{"formula": "LiAgSc2Se4", "sg": "P2/m", "xc": "r²SCAN shifted to the HSE06 gap", "index of refraction at 589 nm for light polarized perpendicular to the ab-plane": 2.88, "refractive index nb at 589 nm": 3.15, "RI at 589 nm (along a)": 3.16}
{"formula": "monoclinic Ag3RhBr2F6", "sg": "C2/m", "xc": "HSE06", "highest Rh on-site moment magnitude within atom-centered spheres [μB]": 0.56, "highest Ag on-site moment magnitude within atom-centered spheres [μB]": 0.28, "highest Br on-site moment magnitude within atom-centered spheres [μB]": 0.15}
{"formula": "trigonal SrZrPt2Zn2", "sg": "P-3m1", "xc": "r2SCAN", "ε2^inter(3 eV)": 14, "ε2^inter(5 eV)": 5.9}
{"formula": "orthorhombic Sc3GaO", "sg": "Cmcm", "xc": "r2SCAN", "elastic constant C11 [GPa]": 200, "elastic constant C12 [GPa]": 60.2, "elastic constant C13 [GPa]": 62.9, "elastic constant C22 [GPa]": 173, "elastic constant C23 [GPa]": 67.8, "elastic constant C33 [GPa]": 218}